Simulation summary

We ran r2SCAN on P at an interstitial site (Pᵢ) in Ru (space group P6₃/mmc, no. 194) (most stable site, P next to 6 Ru) and found that its vibrational energy ħω of P in the fixed host (lowest of three modes) is 58 meV, its vibrational energy ħω of P in the fixed host (middle of three modes) is 64 meV and its vibrational energy ħω of P in the fixed host (highest of three modes) is 64 meV. We ran r2SCAN on P bound to the Al vacancy in AlIr (space group Pm-3m, no. 221) (P next to 8 Ir and 6 Al) (remark: the real crystal is probably full of vacancies, unlike this ideal one) and found that its vibrational energy ħω of P in the fixed host (lowest of three modes) is 19 meV, its vibrational energy ħω of P in the fixed host (middle of three modes) is 19 meV and its vibrational energy ħω of P in the fixed host (highest of three modes) is 19 meV. When P trapped at a vacancy of Ni in NiAl (space group Pm-3m) (P next to 8 Al and 6 Ni) is calculated with r2SCAN, the vibrational energy ħω of P in the fixed host (lowest of three modes) is 28 meV, the vibrational energy ħω of P in the fixed host (middle of three modes) is 28 meV and the vibrational energy ħω of P in the fixed host (highest of three modes) is 28 meV. We ran r2SCAN on P at an interstitial site (Pᵢ) in W (space group Im-3m, no. 229) (most stable site, P next to 6 W) and found that its vibrational energy ħω of P in the fixed host (lowest of three modes) is 52 meV, its vibrational energy ħω of P in the fixed host (middle of three modes) is 52 meV and its vibrational energy ħω of P in the fixed host (highest of three modes) is 83 meV. We ran r2SCAN on interstitial P (Pᵢ) diffusion in ScAl₃ (space group Pm-3m, no. 221) (at the highest saddle for diffusion in three dimensions, P next to 3 Al and 2 Sc) and found that its vibrational energy ħω of P in the fixed host (lower of two modes across the path) is 39 meV and its vibrational energy ħω of P in the fixed host (higher of two modes across the path) is 60 meV. When P bound to the Ru vacancy in AlRu (space group Pm-3m, no. 221) (P next to 7 Ru and 4 Al, one Al atom moved from its own site to a site of Ru) is calculated with r2SCAN, the vibrational energy ħω of P in the fixed host (lowest of three modes) is 32 meV, the vibrational energy ħω of P in the fixed host (middle of three modes) is 32 meV and the vibrational energy ħω of P in the fixed host (highest of three modes) is 38 meV. We ran r2SCAN on P at an interstitial site (Pᵢ) in Al₂Cu (space group I4/mcm, no. 140) (most stable site, P next to 4 Al) and found that its vibrational energy ħω of P in the fixed host (lowest of three modes) is 36 meV, its vibrational energy ħω of P in the fixed host (middle of three modes) is 36 meV and its vibrational energy ħω of P in the fixed host (highest of three modes) is 46 meV. We ran r2SCAN on interstitial P in TiAl (space group P4/mmm) (most stable site, P next to 4 Ti and 2 Al) (remark: run without spin, though r2SCAN would give the crystal moments) and found that its vibrational energy ħω of P in the fixed host (lowest of three modes) is 49 meV, its vibrational energy ħω of P in the fixed host (middle of three modes) is 59 meV and its vibrational energy ħω of P in the fixed host (highest of three modes) is 59 meV.